## Ga vacancy plus added H near the amorphous Al<sub>2</sub>O<sub>3</sub>/amorphous InGa<sub>3</sub>Zn<sub>2</sub>O<sub>8</sub> interface, 2.2 Å into the amorphous InGa3Zn2O8 from interface 1
DFT-HSE06 results
remark: one site in one model; not checked against measurements
binding energy relative to interstitial H 5.5 Å into amorphous InGa<sub>3</sub>Zn<sub>2</sub>O<sub>8</sub>, bound positive, Fermi level at the amorphous InGa<sub>3</sub>Zn<sub>2</sub>O<sub>8</sub> valence band edge: -0.52 eV